DFT results

crystal	space group	case	method	remark	hole conductivity effective mass (directional harmonic mean) [mₑ]	experiment
Mg₄Sn₃GeN₈	P1	-	DFT (PBEsol)	-	0.460	-
Sc₂GeTe₄	Fd3̄m	-	DFT (LDA)	-	0.249	-
Se	C2/c	pressurized to 4 GPa	rev-vdW-DF2	-	0.339	Se (trigonal, P3121) at ambient pressure: hole mass = 1.4 m_e (density-of-states)
C₂₀H₁₆Br₂	P1̄	-	rVV10	doubtful	3.888	-